Simulation summary

## Ru(MeCp)2 adsorbed on Ru(0001) precovered with 7.5 NH per nm², 1.59 nm² cell
optB88-vdW//rev-vdW-DF2 results
remark: the same calculation in rev-vdW-DF2 missed its lab check on clean surfaces; the layer has a lower arrangement that the search missed
adsorption energy (negative if bound): -1.14 eV

## single O atom inserted into amorphous Ru72B28, in one cell, at the most stable site, with nearby atoms B 1.36, Ru 1.99, Ru 2.06 Å away
DFT (r2SCAN) results
remark: a most stable site has a host atom moved to another place, and a lower one may have been missed; a learned potential made the glass
Bader charge of O: -1.35 e
rough partial volume of O: 7.2 Å³
largest displacement of a host atom (one of B): 3.16 Å

## I transfer from Al(CH3CH(CH2)CH3)I* to the Al-terminated D023-ZrAl3(110) surface, forming Al(CH3CH(CH2)CH3)* + I*
harmonic transition-state theory on optB88-vdW//rev-vdW-DF2 results
remark: the same calculation in rev-vdW-DF2 missed its lab check on barriers
log10 of the forward rate constant in s⁻¹ (200 °C): 12.0
log10 of the forward rate constant in s⁻¹ (300 °C): 12.1
log10 of the forward rate constant in s⁻¹ (400 °C): 12.1
log10 of the backward rate constant in s⁻¹ (300 °C, per site at unit coverages): 11.9

## decomposition of surface-bound CH2CCHC to surface-bound CHCCHC and hydrogen adatom on Rh(100)
optB88-vdW//rev-vdW-DF2 results
remark: not checked against measurements
reaction energy (each species adsorbed separately): -0.37 eV

## alpha-quartz SiO2 (space group P3221), Ga on Si's site next to Sn on Si's site, charge 0, spin 1/2, about C1 symmetry, nucleus: O with 1 Si at 1.60 Å and 1 Ga at 1.78 Å, 2.68 Å from the atom with the most spin
DD-PBE0 on HSE06 geometries results
isotropic ¹⁷O hyperfine coupling a: -10.2 MHz
axial ¹⁷O hyperfine coupling b (A∥ = a + 2b): -5.80 MHz
quadrupole coupling eQVzz/h of ¹⁷O: -4.86 MHz
net spin on the atom (in its Voronoi cell): 0.029 electrons

## aqueous oxidation of the Ge-Ge bond of Ge(OGeH3)(GeH3)2-GeH3 (a cluster model of germanium under its native oxide) by peracetic acid, stepwise oxidative pathway, 1 M etchant, 3 added explicit waters
ωB97M-V/C-PCM//B3LYP-D4 results
remark: this method missed its lab check; probably too high, as this functional overestimates saddles with a long O-O bond; ωB97M-V's barriers for Ge and SiGe are far above those from measured etch rates
Gibbs energy barrier at 25 °C (largest rise from the reactants or any minimum reached first): 117.6 kJ/mol
log10 of the Eyring rate per bond in s⁻¹ (25 °C, 1 mol/L of etchant): -7.8

## monoclinic ZrO2 (space group #14), nearest-neighbor Nb_Zr–O_i pair, charge -2, spin 1/2, about C1 symmetry, nucleus: Nb with 8 O at 2.04 to 2.39 Å, part of the defect and with the most spin
hybrid DFT (HSE06) results
remark: not checked against measurements
quadrupole coupling eQVzz/h of ⁹³Nb: 80.7 MHz
field-gradient asymmetry η: 0.61

## amorphous InGaO_x (In/Ga = 1/1), O atom (neighbours In at 2.15 Å (which has 5 O), In at 2.15 Å (6 O), In at 2.15 Å (5 O)), non-defective cell, melt-quench realization 6, spectrum broadened by 1 eV, photon energies calibrated using the experimental ZnO peak
r2SCAN with a full core hole results
remark: not checked against measurements; a learned potential made the glass
peak cross-section of the O K-edge absorption (1st of 3 peaks): 1.22 Mb
peak cross-section of the O K-edge absorption (2nd of 3 peaks): 0.83 Mb
peak cross-section of the O K-edge absorption (3rd of 3 peaks): 0.66 Mb

## Sn-doped Pbcn Hf0.5Zr0.5O2 (6.25 cat.% Sn), epitaxially strained to the (001) plane of the polar phase at 0% biaxial strain, in its own lowest-energy orientation, single Hf15Zr15Sn2O64 SQS
DFT (r2SCAN) results
remark: not checked against measurements
shortest edge of the pseudocubic cell: 5.047 Å
middle edge of the pseudocubic cell: 5.275 Å
longest edge of the pseudocubic cell: 5.631 Å

## zinc-blende GaAs (space group F-43m), Cu on Ga's site next to Se on As's site, charge -1
DFT (r2SCAN) results
remark: such values missed their lab check, which had only other elements; one k-point can split like atoms by about 0.3 eV
initial-state Ga 2p binding-energy shift from the perfect crystal (mean over 3 atoms 3.1 Å from the defect's centre): 0.12 eV
initial-state Ga 2p binding-energy shift from the perfect crystal (mean over 6 atoms 4.2 Å from the defect's centre): -0.37 eV
initial-state Ga 2p binding-energy shift from the perfect crystal (mean over 3 atoms 5.0 Å from the defect's centre): -0.37 eV

## β-Si3N4 (space group P63/m), C on Si's site next to Ti on Si's site, charge -1, spin 1/2, about Cs symmetry, nucleus: Ti with 5 N at 1.93 to 2.42 Å, part of the defect and with the most spin
DD-PBE0 on HSE06 geometries results
remark: transition-metal guests' couplings missed their lab check; the orbital term is left out, and may be large
axial ⁴⁷Ti hyperfine coupling b (A∥ = a + 2b): -14.4 MHz

## W-for-Ga substitution with extra H near the interface of a-SiO2 capping a-InGaZnO4 (model 2), at a depth of 1.8 Å in amorphous InGaZnO4 from interface 1
DFT (r2SCAN) results
remark: one site in one model; the passivant doesn't stay bonded at the defect; this method missed its lab check
O-H bond length (charge state +4): 1.001 Å
harmonic O-H stretch wavenumber (charge state +4): 3019 cm-1
anharmonic O-H stretch wavenumber (charge state +4): 2629 cm-1
harmonic O-D stretch wavenumber (charge state +4): 2197 cm-1
anharmonic O-D stretch wavenumber (charge state +4): 1995 cm-1

## MgZnO2 (Pmc21) with Mo on 6.25% of the Mg sites (1.3×10²¹ cm⁻³), ordered alloy, periodic array of neutral dopants, at the undoped r2SCAN lattice, site symmetry 1
DFT (r2SCAN) results
remark: not checked against measurements; another form is close in energy, and other methods may prefer it
mean nearest-neighbor distance of Mo: 2.051 Å
shortest nearest-neighbor distance of Mo: 1.994 Å
longest nearest-neighbor distance of Mo: 2.092 Å
displacement of Mo from the lattice site: 0.35 Å
magnetic moment per dopant: 3.02 μB
mean nearest-neighbor distance of the replaced atom in the undoped host: 1.964 Å

## 3C-SiC (space group F-43m), Mn on Si's site, 3C polytype, charge 0, spin 3/2, about Cs symmetry, nucleus: Si with 4 C at 1.88 to 1.89 Å, 3.09 Å from the atom with the most spin, mean of 2 alike, the lower in isotropic coupling's size of 2 such
DD-PBE0 on HSE06 geometries results
net spin on the atom (in its Voronoi cell): 0.010 electrons

## polar Pca2₁ HfO2 with cation-site fractions of 6.25% Al and 3.12% W, fully relaxed, single Hf29Al2WO64 SQS
DFT (PBEsol) results
remark: not checked against measurements
mean optical permittivity: 5.15

## gaseous PMe2(NEtMe), name: (ethylmethylamino)dimethylphosphine
binary-encounter-Bethe (BEB) theory on Hartree-Fock orbitals with an ωB97M-V threshold results
remark: not checked against measurements
electron energy at the peak of the ionization cross section: 72 eV

## aqueous-phase rupture of the Si–Ge linkage in SiH(GeH3)(OH)-GeH3, a cluster mimicking SiGe, by HF2⁻ in the presence of NH4⁺, extra explicit H2O: 3, etchant: 1 mol/L, preassociated, mechanism: associative
ωB97M-V/SMD//B3LYP-D4 results
remark: this method missed its lab check
electronic energy of the product complex relative to the separated reactants: -146.5 kJ/mol

## monolayer SiTe in the SnS structure, nonpolar reference, at the polar phase's lattice
r2SCAN+rVV10 results
remark: not checked against measurements; the gap closes away from the polar form, so it's sensitive to the k-mesh; the gap closes, so it's sensitive to the k-mesh
energy relative to the polar form: 145.55 meV per 4-atom cell

## bare a-HfO2, Br atom (bonded to Hf of the surface) of reacted HBr (split into Br (on Hf) and H (on O)), θ = 0.84 nm⁻²
PBEsol ΔSCF on r2SCAN+rVV10 geometries results
remark: its lab check passed, but had no case like this; one small patch, and a learned potential made the glass; other products may be lower
core-level Br 3d5/2 binding energy (from the vacuum level of the adsorbate-free surface, calibrated to one measured line): 73.93 eV

## amorphous multicomponent oxide with In, Ga and Zn cations in a mole ratio of 1:1:4, O atom (bonded to 4 Zn at 1.92 to 1.99 Å), quenched sample no. 6, free of defects
HSE06 on r2SCAN geometries results
remark: such values missed their lab check; a learned potential made the glass
quadrupole coupling C_Q of ¹⁷O: 1.77 MHz

## gas-phase reaction NiCp(NO) → Ni(NO) + Cp
CCSD(T)//PBE0-D3(BJ) results
remark: not checked against measurements; the program warned about an electronic state; a large T1 diagnostic
reaction enthalpy at 298 K: 499.3 kJ/mol

## vitreous Sc2O3, one N2 molecule, at one cell's bottleneck, in a ring of 5 Sc and 5 O atoms, centred 1.63 Å from the nearest atom of the undisturbed glass, closest contact N to O 2.22 Å, at the transition state
r2SCAN+rVV10 results
remark: a learned potential made the glass; bonds of the glass change; for the intact gas, which may also react with the glass; a lower path may be missing
harmonic wavenumber of the guest with the glass held still (highest mode): 2230 cm-1
harmonic wavenumber of the guest with the glass held still (2nd highest mode): 430 cm-1
harmonic wavenumber of the guest with the glass held still (3rd highest mode): 340 cm-1
harmonic wavenumber of the guest with the glass held still (4th highest mode): 290 cm-1
harmonic wavenumber of the guest with the glass held still (5th highest mode): 190 cm-1

## amorphous multicomponent oxide with In, Ga and Zn cations in a mole ratio of 2:3:1, O atom (bonded to 2 Ga and 1 Zn; 2.72 Å from the defect) at interstitial H (charge -1; as H on metal; nearest metals Zn at 1.6 Å, Ga at 1.7 Å, Ga at 3.2 Å, Ga at 3.5 Å and Zn at 3.6 Å)
HSE06 on r2SCAN geometries results
remark: such values missed their lab check; a learned potential made the glass; usually not the lowest form at this charge
quadrupole coupling C_Q of ¹⁷O: 4.39 MHz

## clean InP(110) slab, etch step ClF3(g) → ClF2 (on 2 In) + F (on 1 P) (ClF3 breaking its Cl-F bond), simulation cell with a 1.47 nm² cross-section parallel to the surface
r2SCAN+rVV10 results
remark: not checked against measurements; no saddle was found
activation barrier (from the start of the path): 0.00 eV

## pristine InAs (110) facet, C atom (in C2H6N; bonded to 3 H and N; one of 2 alike) of the adsorbed product of the step SiMe3(NMe2) → SiMe3* + NMe2*, θ = 0.64 nm⁻²
HSE06 ΔSCF on r2SCAN+rVV10 geometries results
remark: not checked against measurements; the product may have lower forms
core-level C 1s binding-energy shift (relative to C bonded to 3 H and N in gaseous SiMe3(NMe2)): -1.72 eV

## hydrogen-terminated Ge(001)-2×1 surface, reaction Si2H6(g) + H* → SiH3* + SiH4(g) (exchange with a surface group; the molecule's Si atom gives one of its own H atoms to the leaving group, and takes the surface's) at a surface Sn atom next to Ge, cell cross-section 2.56 nm² parallel to the surface
transition-state theory on RPBE//r2SCAN+rVV10 results
remark: not checked against measurements
log10 of the rate of crossing the barrier in s⁻¹ (from the gas at 1 Torr, per free site, 300 °C): -14.4
log10 of the rate of crossing the barrier in s⁻¹ (from the gas at 1 Torr, per free site, 400 °C): -11.9
log10 of the rate of crossing the barrier in s⁻¹ (from the gas at 1 Torr, per free site, 500 °C): -10.0

## the gas-phase abstraction Sc(acac)3 + H → Sc(CH3C(O)CHC(CH2)O)(acac)2 + H2, acac: acetylacetonate
ωB97X-D3(BJ) results
C-H distance (reacting bond in the first reactant): 1.10 Å
C-H Mayer bond order (reacting bond in the first reactant): 0.95
Hirshfeld charge on the Sc in the first reactant: 0.54 e
Hirshfeld charge on the C at the reaction site in the first reactant: -0.11 e

## Zn/Zr co-substituted wurtzite AlN with cation-site fractions of 16.7% Zn and 16.7% Zr, ε = +1% (biaxial), (0001) film, Al32Zn8Zr8N48 SQS supercell, collective wurtzite-to-wurtzite inversion via the layered-hexagonal geometry
HSE06 on r2SCAN+rVV10 geometries results
calculated band gap (at the transition state): 1.8 eV

## alpha-GaN, nearest-neighbor In_Ga–H_i pair, M_tot = 1 μ_B at q = 0, M_tot = 0 μ_B at q = -1, metastable state at q = 0
hybrid DFT (HSE06) results
remark: one charge is never the lowest (negative U); the pair isn't bound at some charges; such barriers missed their lab check, and real ones can be far lower
classical capture barrier from the configuration-coordinate curves (electron capture at charge 0): 0.03 eV
Marcus capture barrier (electron capture at charge 0): 0.05 eV
classical capture barrier from the configuration-coordinate curves (hole capture at charge -1): 0.81 eV
Marcus capture barrier (hole capture at charge -1): 0.32 eV

## an extra O atom in amorphous Ti60Ni40, mean over cells, without zero-point energy
RPBE on rescaled r2SCAN geometries results
remark: not checked against measurements; for H in metallic glasses such barriers are mostly above the measured ones; a learned potential made the glass
activation energy of permeation (per atom, from triplet O2 gas): -3.01 eV
activation energy of diffusion: 1.94 eV

## amorphous GaZnO_x (Ga/Zn = 5/1), O atom (neighbours Ga at 1.88 Å (which has 5 O), Ga at 1.89 Å (3 O), Zn at 2.01 Å (4 O); 2.89 Å from the defect) at an O vacancy (charge +1; the missing O was bonded to 3 Ga; nearest metals Ga at 1.9 Å, Ga at 2.1 Å, Ga at 2.9 Å, Ga at 3.0 Å and Zn at 3.5 Å)
HSE06 on r2SCAN geometries results
remark: not checked against measurements; a learned potential made the glass; this form is never the stable one in HSE06
isotropic ¹⁷O hyperfine coupling: -46.5 MHz
principal ¹⁷O hyperfine value (smallest in size): -35.5 MHz
principal ¹⁷O hyperfine value (middle in size): -35.8 MHz
principal ¹⁷O hyperfine value (largest in size): -68.2 MHz

## RuTi intermetallic (space group Pm-3m), K on the Ti site, chemical-potential range limited by precipitation of the pure elements or by vacancies forming spontaneously, without other compounds as competing phases
optB86b-vdW on r2SCAN geometries results
remark: not checked against measurements; may not be converged with the cell's size
solution energy (Ru-rich, K from bulk K): 4.76 eV
solution energy (Ti-rich, K from bulk K): 6.29 eV